DFT results

With PBEsol, we obtain for the W<sub>Sn</sub> defect (10-fold site) in Sn<sub>3</sub>Pt<sub>2</sub> (P6<sub>3</sub>/mmc) (5.56% W doping) a density of states within about 0.4 eV of the Fermi energy of 0.387 states/eV per atom.
With HSE06, we obtain for Mo substituting for Sn in 4H-SnS2 (P63mc) (1 in 8) (remark: doubtful: it includes the strain energy of another functional's geometry) a substitution energy of 0.05 eV.
Calculations on a MoNb<sub>4</sub>(100) slab (I4/m) (10.9 Å thick film) with HSE06 yield a theoretical E<sub>g</sub> of 0.00 eV.
With rVV10, we obtain for a 2D form of PdPtTe<sub>3</sub>S (P3m1) (layer number N = 1) a cleavage energy E<sub>cl</sub> of 0.93 J/m².
With r²SCAN, we obtain for Ti4Mo3 (C2/m) a shortest interatomic distance d<sub>min</sub> of 2.641 Å.
Calculations on In<sub>2</sub>V<sub>3</sub>HfC<sub>2</sub> (P3m1) with HSE06 yield a theoretical E<sub>g</sub> of 0.00 eV.
With optB88-vdW, we obtain for the (10-10) surface of La6AlSb2 (P-62m) (14.7 Å film) a theoretical E<sub>g</sub> of 0.00 eV.
With PBEsol, we obtain for the Ni<sub>Cu</sub> defect in CuZr<sub>2</sub>Te<sub>4</sub> (I4<sub>1</sub>/amd) (site fraction 1/4) a density of states within about 0.4 eV of the Fermi energy of 0.488 states/eV per atom.
Calculations on Sn<sub>3</sub>ZnTi<sub>12</sub> (Im-3m) with r²SCAN yield a cell volume per atom of 17.4 Å^3/atom.
Calculations on CaSr<sub>4</sub>B<sub>3</sub>PN<sub>5</sub> (P4/mmm) (near configuration) with BEEF-vdW (remark: doubtful: it includes the strain energy of another functional's geometry) yield a pair interaction energy E<sub>int</sub> (negative values indicate attraction) of 1.668 eV.
Calculations on a Mg<sub>2</sub>BaGe<sub>2</sub>(100) slab (I4/mmm) (4.6 Å thick film) with PBEsol yield a vacuum work function of 2.84 eV.
Calculations on an Al<sub>4</sub>AuPtBa<sub>2</sub>(010) slab (Amm2) (10.7 Å thick film) with HSE06 yield a density of states within about 0.2 eV of the Fermi energy of 0.448 states/eV per atom.
With r2SCAN+SOC, we obtain for a TiCuTlTe<sub>3</sub>(010) slab (P2<sub>1</sub>/m) (5.8 Å thick film) a theoretical E<sub>g</sub> of 0.00 eV.
Calculations on the (100) surface of Cd4HgTe5 (I-4m2) (4.6 Å film) with MACE-MPA-0 (machine-learned potential) yield a surface formation energy of 0.13 J/m².
With r²SCAN, we obtain for a Pb<sub>5</sub>SSe<sub>3</sub>Te(100) slab (I4mm) (6.5 Å thick film) a surface formation energy of 0.42 J/m².
With PBEsol+SOC, we obtain for the Nb<sub>In</sub> defect in wolframite TaInO<sub>4</sub> (P2/c) (site fraction 1/4) a net magnetic moment of the simulation cell (spin only) of 1.985 μ_B, a largest local magnetic moment (spin contribution) of 1.244 μ_B and a largest absolute orbital contribution to an atom's magnetic moment of 0.118 μ_B.
With PBEsol, we obtain for a La<sub>4</sub>Ba<sub>2</sub>As<sub>3</sub>N<sub>2</sub>(101) slab (I4/mmm) (4.8 Å thick film) a vacuum work function of 2.09 eV.
Calculations on V<sub>3</sub>Mn<sub>3</sub>Si<sub>2</sub> (Pn-3m) with WC (remark: doubtful) yield a net spin moment of 0.19 μB/atom.
With PBEsol, we obtain for the neutral V<sub>Se</sub> defect (3-fold site) in orthorhombic Ga<sub>2</sub>Se<sub>3</sub> (Imm2) (45-atom supercell, Se-rich conditions) an energy of formation of 2.66 eV.
Calculations on ScSr<sub>2</sub>O<sub>3</sub>Cl (P4/nmm) with r²SCAN yield an electron effective mass m* of 0.52 m₀.
With r²SCAN, we obtain for Cd substituting for In (7-fold site) in In2SnSe3 (P21/m) (12.5% Cd) a cell parameter a of 6.546 Å, a cell length b of 4.255 Å, a unit-cell edge length c of 12.96 Å, an average distance from the impurity site to the 7 nearest atoms of 3.233 Å and a relative change in volume per atom of -0.170 %.
Calculations on a (100) slab of AgPd<sub>8</sub> (~8 Å slab cut parallel to {110} of the cubic parent structure, with Au occupying the outermost Pd sites) with LDA yield a vacuum work function of 5.22 eV.
With EAM (force field), we obtain for a NiMoTi<sub>2</sub>(110) slab (P4/mmm) (8.7 Å thick film) a surface formation energy of 1.70 J/m².
Calculations on the (100) surface of Cd3Zn2S5 (C2) (4.5 Å film) with PBEsol yield a surface formation energy of 0.70 J/m².